Compound  Symmetry  Theory  Shortest Ga–Ga distance [angstrom]  Ba–N nearest-neighbor distance [angstrom]
Ba$_6$Ga$_5$N  R$\bar{3}$c  DFT (r2SCAN)  2.68  2.73